DFT (r2SCAN) predicts that PtCaSrBa$_{2}$ [P4/mmm, tetragonal] has an interband ε$_{2}$ at 3 eV of 4.9 and an interband ε$_{2}$ at 5 eV of 2.8. DFT (r2SCAN) gives ScZr2SnC [P4/mmm] an interband ε$_{2}$ at 3 eV of 19 and an interband ε$_{2}$ at 5 eV of 11.